Task: estimate the PBEsol ΔSCF on r2SCAN+rVV10 geometries result for a surface Ta atom (bonded to 4 N, and to O of the adsorbate; level with the adsorbate-free surface's top heavy atom) beside reacted O3 (split into 3 × O (on Ta)) on clean, distorted cubic TaN(100) surface (coverage 0.65 per nm²) (remark: its lab check passed, but had no case like this; the thin slab distorts; the surface is metastable, as it has a lower form; the slab is probably too thin, so it may be 0.4 eV off; other products may be lower).
Answer: core-level Ta 4f7/2 binding-energy shift (relative to the substrate's own line) 0.21 eV

Task: estimate the LC-ωPBE-D3(BJ)/SMD//B3LYP-D4 result for the TaO(OH)₂-NHTaO(OH)₂ + HF₂⁻ reaction in water (Ta–N cleavage, cluster model of an oxidized Ta nitride surface) (3 further explicit waters, etchant at 1 mol/L, a path on which the metal first binds the new group) (remark: this method missed its lab check; includes the metal's uptake of water; the metal may hold too few waters; forms with a further bridge, which can be much lower, were left out).
Answer: Gibbs energy of the reactant complex relative to the separated reactants (25 °C) -104.7 kJ/mol, Gibbs energy of the first transition state relative to the separated reactants (Ta-F forms and H transfer, 25 °C) -75.3 kJ/mol, Gibbs energy of the intermediate relative to the separated reactants (with the bond whole and a new group other than water on the metal, 25 °C) -157.5 kJ/mol, Gibbs energy of the second transition state relative to the separated reactants (Ta-N breaks and H transfer, 25 °C) -103.9 kJ/mol and Gibbs energy of the product complex relative to the separated reactants (25 °C) -206.3 kJ/mol

Q: What does r2SCAN+rVV10 give for HfCl4 adsorbed on amorphous TiO2 with 4.1 OH per nm² (1.46 nm² cell) (remark: one patch of a glass that a learned potential made)?
A: The shortest distance from the molecule's Hf to the surface's O is 2.14 Å, the shortest distance from the molecule's Cl to the surface's Ti is 2.54 Å, the elongation of the molecule's most stretched Hf-Cl bond on adsorption is 15 % and the net Bader charge of the adsorbed molecule is -0.06 e.

Q: What does ωB97M-V/SMD//B3LYP-D4 give for the second transition state in the aqueous cleavage of the Si-N bond of Si(OH)3-NH2 (a cluster model of silicon nitride) by water (1 further explicit water, in pure water, associative path; at this point: Si-N breaks)?
A: The Si-N Wiberg bond order (bond to the leaving group) is 0.19, the intrinsic atomic orbital charge on the central Si is 1.91 e and the intrinsic atomic orbital charge on the leaving N is -0.82 e.

Task: estimate the B3LYP-D4/C-PCM result for Si nitride Si-N bond cleavage by H₂F₃⁻ (Si(OH)₃-NHSiH₃ cluster, aqueous phase) (3 further explicit waters, etchant at 1 mol/L, associative path) (remark: this method missed its lab check; ωB97M-V's Si-N barriers are far below those from measured etch rates).
Answer: Gibbs energy rise at 25 °C (between the two points that set ωB97M-V's barrier) 55.1 kJ/mol

Q: What does r2SCAN+rVV10 give for a free-standing (100) film of 8 cation layers cut from polar orthorhombic (Pca21) Hf0.5Zr0.5O2 (polar axis c, Hf and Zr in alternate planes, with 2 × (O replaced by 2 F) on each face per 26 Å² cell) (remark: not checked against measurements)?
A: The effective coordination number in cation layer 7 (counted from the polarization's positive face) is 6.8 and the effective coordination number in cation layer 8 (counted from the polarization's positive face) is 6.5.

Task: estimate the r2SCAN + Landauer transport result for the Si-doped Σ3 (110) twist grain boundary of bcc Mo (substituting for Mo, 2.37 solute atoms per nm²) (remark: this method missed its lab check on pure metals' clean boundaries; may not be converged).
Answer: specific resistance added to the clean boundary's 0.19 fΩ m², specific resistance 0.950 fΩ m², mean electron reflection probability 52.4 % and Landauer conductance per area 0.5510 ×10¹⁵ S/m²

Q: What does PBE0-D3(BJ)//ωB97X-D3(BJ) give for the product complex of the gas-phase ligand exchange Rh(Me-amd)(CO)2 + AlH3 → RhH(CO)2 + AlH2(Me-amd) (singlet; Me-amd: N,N'-dimethylacetamidinate) (remark: not checked against measurements)?
A: The enthalpy at 298 K relative to the separated reactants is -254.0 kJ/mol.

Q: What does transition-state theory on rev-vdW-DF2//r2SCAN+rVV10 give for the reaction O-H* + Mo(cht)(CO)3 → O-Mo(CO)3(cht·H)* (Mo(cht)(CO)3 = tricarbonyl(cycloheptatriene)molybdenum) on TiN(111), with a full layer of O in the places of the next N, and H on one O in three (0.93 nm² cell, gas at 10 Pa) (remark: this method missed its lab check on sticking probabilities; a higher saddle may lie on the way; a lower path may exist; a structure isn't fully relaxed; crowded by its periodic images; with estimated vibrations)?
A: The log10 of the reverse rate constant in s⁻¹ (250 °C) is 3.7.

Task: estimate the rev-vdW-DF2 result for Al(N(CH₃)₂)2(acac) adsorbed on the Al/Sc-terminated Al₃Sc(111) surface (acac: acetylacetonate).
Answer: zero-point energy change on adsorption -0.04 eV, net Bader charge on the adsorbate -1.71 e, work function change on adsorption (one adsorbate per 2.03 nm²) -0.70 eV and highest harmonic wavenumber of the adsorbate 3062 cm-1

Q: What does harmonic transition-state theory on rev-vdW-DF2 give for the reaction AlClI* → AlI* + Cl* on Al/Rh-terminated RhAl(110) (remark: this method missed its lab check on barriers; a lower path, on which other bonds change too, may exist)?
A: The log10 of the backward rate constant in s⁻¹ (300 °C, per site at unit coverages) is 9.0.

Task: estimate the HSE06 on r2SCAN geometries result for an O atom (bonded to 2 In, 1 Ga and 1 Zn at 1.95 to 2.29 Å) in underdense amorphous InGaZnO₄ of density 4.75 g/cm³ (defect-free, quenched sample 4) (remark: such values missed their lab check; a learned potential made the glass).
Answer: quadrupole coupling C_Q of ¹⁷O 3.27 MHz

Q: What does harmonic transition-state theory on r2SCAN+rVV10//rev-vdW-DF2 give for the reaction CH2CC* → CH2* + C2* on Si-terminated MnP-type RhSi(011) (axes b < a < c) (remark: the same calculation in rev-vdW-DF2 missed its lab check on barriers)?
A: The log10 of the forward rate constant in s⁻¹ (200 °C) is -1.0, the log10 of the forward rate constant in s⁻¹ (300 °C) is 1.5, the log10 of the forward rate constant in s⁻¹ (400 °C) is 3.3 and the log10 of the backward rate constant in s⁻¹ (300 °C, per site at unit coverages) is 6.2.

Task: estimate the rev-vdW-DF2 result for *Ir(PF₃) → *Ir + *PF₃ on Ir(111) (remark: this method puts whole depositions too far uphill).
Answer: reaction energy (each species adsorbed separately) -0.04 eV

Task: estimate the r2SCAN+rVV10 result for rocksalt MgO with 4 Mg replaced by Be in a supercell of 16 formula units (lowest arrangement found, stress-free, space group Pmn21) (remark: not checked against measurements).
Answer: mean bond length of Be 1.572 Å, shortest bond of Be 1.572 Å, effective coordination number of Be 3, largest displacement of Be from its ideal site 0.72 Å, mean bond length of Mg 2.090 Å and shortest bond of Mg 2.049 Å

Task: estimate the rev-vdW-DF2 result for the band of the antisymmetric Si-H stretch of SiH3 bonded to Ge (one mode per cell) at the reacting site after the step SiH4(g) → SiH3* + H* (at two bonded surface atoms (bare Ge and bare Ge)) on otherwise H-covered Si(110) (1.3 nm² cell) (remark: the product may have lower forms).
Answer: harmonic wavenumber 2168 cm-1